First-principles data

Compound  Symmetry  Case  Functional  Result
lanarkite (Pb₂SO₅)  -  -3% uniaxial strain along [010]  PBE  largest Pb–ligand distance in the first coordination shell 2.800 Å; average strain perpendicular to the loading direction 0.687 %
Pb3SnS2Se2  Pmmm  -2% uniaxial strain along [100]  PBE  largest Pb–ligand distance in the first coordination shell 3.071 Å; average strain perpendicular to the loading direction 0.610 %
PbSnO3  Amm2  +1.5% biaxial strain in the (010) plane  PBE  largest Pb–ligand distance in the first coordination shell 2.667 Å; relative change in the (010) interplanar spacing -0.995 %
monoclinic Pb₇SeTe₆  C2/m  +0.8% biaxial strain in the (001) plane  PBEsol  largest Pb–ligand distance in the first coordination shell 3.265 Å; relative change in the (001) interplanar spacing -0.706 %